Calculated properties

Crystal	System	Method	Remark	Thermodynamic transition level ε(+1/0) relative to the 4H-SiC valence band maximum [eV]
substitutional antimony on the silicon site in the vicinity of the polar-face 4H-SiC/SiO2 interface	SiC side of interface 2 between C-face 4H-SiC(000-1) and SiO2, depth 1.3 Å, site with bonds to 4 C	TASK	one site in one model; one charge is only metastable; the same calculation in HSE06 missed its lab check	3.21